Computed values

| crystal | system | theory | remark | result |
|---|---|---|---|---|
| V_O near the SiO2/4H-SiC(1-100) interface | 2.0 Å into the amorphous SiO2 from interface 1, at a site bonded to 2 Si | TASK | one site in one model; a nearby site is lower; a lower state of another sort isn't counted; the carrier is trapped on other atoms nearby; the same calculation in HSE06 missed its lab check | effective correlation energy U (charge 0) 3.78 eV; effective correlation energy U (charge -1) 0.97 eV |
| a Ga vacancy near the interface of pseudomorphic Al0.5Ga0.5N on GaN(0001) | 1.0 Å into the GaN from interface 1, the Ga face, (0001), of GaN against Al0.5Ga0.5N, at a site bonded to 4 N | DFT-HSE06 | one site in one model; this method missed its lab check | effective correlation energy U (charge -1) 0.44 eV; effective correlation energy U (charge -2) 0.41 eV |
| substitutional S on the O site near the interface of amorphous HfO2 on monolayer MoS2 | 1.2 Å into the amorphous HfO2 from interface 1, at a site bonded to 3 Hf | TASK | one site in one model; includes a wider rearrangement of the stack; not converged with the cell's size; the same calculation in HSE06 missed its lab check | effective correlation energy U (charge +5) 0.10 eV; effective correlation energy U (charge +4) 1.56 eV; effective correlation energy U (charge +3) -1.71 eV; effective correlation energy U (charge +2) 0.74 eV |
| near-interface N vacancy in Si3N4/GaN(1-100) | 3.4 Å into the GaN from interface 2, at a site bonded to 4 Ga | DFT-HSE06 | one site in one model; this method missed its lab check | effective correlation energy U (charge 0) 0.11 eV |
| O-site N near the a-SiO2/a-InGaZnO4 interface | 6.5 Å into the amorphous InGaZnO4 from interface 1, at a site bonded to 1 Ga + 1 In + 1 Zn | DFT-HSE06 | one site in one model; includes a wider rearrangement of the stack; its depth differs with its charge; this method missed its lab check | effective correlation energy U (charge +1) -0.39 eV; effective correlation energy U (charge 0) -0.29 eV |
| O-site N near the a-Al2O3/a-InGaZn4O7 interface | 0.3 Å into the amorphous Al2O3 from interface 1, at a site bonded to 1 Al + 1 Ga + 2 Zn | HISS | one site in one model; includes a wider rearrangement of the stack; not converged with the cell's size; an unsure charge correction; the same calculation in HSE06 missed its lab check | effective correlation energy U (charge +4) 0.79 eV |
| oxygen vacancy near the interface of silicon (111) with SiO2 | 2.2 Å into the amorphous SiO2 from interface 2, at a site bonded to 2 Si | DFT-HSE06 | one site in one model; the carrier is trapped on other atoms nearby; its rebonding leaves an atom further out short of a bond; this method missed its lab check | effective correlation energy U (charge +1) -1.00 eV |
| near-interface N vacancy in SiO2/GaN(1-100) | 0.5 Å into the GaN from interface 1, at a site bonded to 3 Ga + 1 Si | TASK | one site in one model; includes a wider rearrangement of the stack; the carrier is trapped on other atoms nearby; the same calculation in HSE06 missed its lab check | effective correlation energy U (charge +1) 1.46 eV; effective correlation energy U (charge 0) -0.31 eV; effective correlation energy U (charge -1) 1.68 eV |
| oxygen vacancy (V_O) close to the interface between amorphous La2O3 and amorphous HfO2 | 2.3 Å into the amorphous La2O3 from interface 1, at a site bonded to 4 La | HISS | one site in one model; includes a wider rearrangement of the stack; a lower structure may be missing; the same calculation in HSE06 missed its lab check | effective correlation energy U (charge +1) -0.07 eV |
| nitrogen vacancy near the interface of silicon (111) with Si3N4 | 0.8 Å into the amorphous Si3N4 from interface 1, at a site bonded to 3 Si | DFT-HSE06 | one site in one model; this method missed its lab check | effective correlation energy U (charge 0) -0.38 eV |
| interstitial O atom in the vicinity of the a-HfO2/a-Al2O3 interface | 1.7 Å into the amorphous Al2O3 from interface 1, bonded to 2 Al + 1 Hf at charge +2, bonded to 3 Al at charge -2 | DFT-HSE06 | one site in one model; the defect moves or rebonds away from this site; its depth differs with its charge; this method missed its lab check | effective correlation energy U (charge +1) 0.18 eV; effective correlation energy U (charge 0) 1.40 eV |
| interstitial H atom near the interface of HfO2 with GaN(0001) | 0.1 Å into the GaN from interface 2, the N face, (000-1), of GaN against HfO2, bonded to 1 N at charge +1, bonded to 3 Hf at charge -1 | DFT-r2SCAN | one site in one model; includes a wider rearrangement of the stack; the H stays a proton, with its electrons on the stack's own atoms; not converged with the cell's size; the same calculation in HSE06 missed its lab check | effective correlation energy U (charge 0) -2.54 eV |
| interstitial O atom near the interface of Al2O3 with Al0.25Ga0.75N(0001) | 4.8 Å into the Al0.25Ga0.75N from interface 1, the Ga face, (0001), of Al0.25Ga0.75N against Al2O3, bonded to 2 Al + 2 Ga at charge +2, bonded to 3 Al at charge -2 | TASK | one site in one model; includes a wider rearrangement of the stack; the defect moves or rebonds away from this site; the same calculation in HSE06 missed its lab check | effective correlation energy U (charge +1) -0.40 eV; effective correlation energy U (charge 0) 2.36 eV; effective correlation energy U (charge -1) -0.77 eV |
| O vacancy near the interface of a SiO2 layer on the polar faces of Al0.25Ga0.75N | 1.4 Å into the amorphous SiO2 from interface 1, the metal face, (0001), of Al0.25Ga0.75N against SiO2, at a site bonded to 1 Ga + 2 Si | HISS | one site in one model; includes a wider rearrangement of the stack; the carrier is trapped on other atoms nearby; not converged with the cell's size; the same calculation in HSE06 missed its lab check | effective correlation energy U (charge +1) 0.00 eV; effective correlation energy U (charge 0) 0.96 eV |
| interstitial O near the GeO2/Ge(001) interface | 1.2 Å into the Ge from interface 1, bonded to 2 Ge at charge 0, bonded to 2 Ge at charge -2 | DFT-HSE06 | one site in one model; its rebonding leaves an atom further out short of a bond; not converged with the cell's size; its depth differs with its charge; this method missed its lab check | effective correlation energy U (charge -1) -1.10 eV |
| V_Si near the interface of HfO2-capped SiO2 on Si(001) | 4.4 Å into the Si from interface 1, the upper (001) face of Si against SiO2, at a site bonded to 4 Si | DFT-r2SCAN | one site in one model; a nearby site is lower; a lower state of another sort isn't counted; the defect moves or rebonds away from this site; a broken-symmetry spin state; the same calculation in HSE06 missed its lab check | effective correlation energy U (charge -1) 0.47 eV |
| interstitial H atom in the vicinity of the a-HfO2/a-SiO2 interface | 0.8 Å into the amorphous HfO2 from interface 1, bonded to 1 O at charge +1, bonded to 2 Hf at charge -1 | DFT-HSE06 | one site in one model; the H stays a proton, with its electrons on the stack's own atoms; this method missed its lab check | effective correlation energy U (charge 0) -2.44 eV |